Crystal & Symmetry & Method & Remark & Energy of mixing ΔE$_{mix}$ (reference states: La$_2$Rh$_3$Hg and La$_2$Ir$_3$Hg, both in space group R-3m) [meV atom⁻¹] \\
\hline
HgIrLa$_2$Rh$_2$ & No. 12 & r2SCAN+SOC & doubtful: it includes the strain energy of another functional's geometry & -1.074 \\